First-principles data

hybrid DFT (HSE06) run on Al–Ce co-doped polar o-phase Hf₀.₅Zr₀.₅O₂ (Pca2_1) with Al on 6.25% and Ce on 3.12% of cation sites, compensated by vacancies on 1.56% of O sites, zero external stress, one Zr₁₅Hf₁₄Al₂CeO₆₃ SQS supercell, one domain, index 1 for the long axis and 3 for the polar axis, pointing along P relative to fluorite (remark: not checked against measurements) finished: elastic tensor component C11 = 318 GPa, elastic tensor component C22 = 393 GPa, elastic tensor component C33 = 383 GPa, elastic tensor component C23 = 130 GPa, elastic tensor component C13 = 96 GPa, elastic tensor component C12 = 129 GPa